First-principles data

1. triclinic TiVMn2S8 in P-1: vdW-DF-cx (remark: doubtful: it includes the strain energy of another functional's geometry) mixing energy relative to TiMnS4 and VMnS4 in the C2/m structure 3.352 meV atom⁻¹